SevenNet-l3i5 (machine-learned potential) predicts that AlInPSb (No. 156) has a V/N of 28.5 Å³/atom. HSE06 hybrid DFT predicts that Pd2Cs4Te3Se (No. 6) has a V/N of 37.2 Å³/atom. SCAN gives RhAgGeS4 (No. 74) (remark: doubtful: it includes the strain energy of another functional's geometry) an enthalpy of formation of -0.51 eV per atom. r2SCAN meta-GGA predicts that MnPd2Al4 (R-3m) (spins alternating (0001) planes) has an electronic DOS in a window of about ±0.4 eV centered on the Fermi energy of 0.405 states/eV per atom and a largest local spin magnetic moment μ_spin of 3.305 μ_B. vdW-DF-cx gives H4FeO2Cl2 (C2/m) (+3% uniaxial strain along [001]) a largest local spin magnetic moment μ_spin of 3.528 μ_B and a stress along the uniaxial loading direction (positive for tension) of 1.050 GPa. r2SCAN meta-GGA gives InBPSb (No. 17) (remark: doubtful) an electronic DOS in a window of about ±0.2 eV centered on the Fermi energy of 0.436 states/eV per atom. TASK predicts that Te (No. 76) has a harmonic average of the effective mass of holes over crystal directions of 0.362 m₀. In experiments on Te (P3121), the hole mass is 0.19 m_e (density-of-states). vdW-DF-C09 predicts that Y4AuZn (P4/mmm) has an electronic DOS in a window of about ±0.2 eV centered on the Fermi energy of 1.528 states/eV per atom.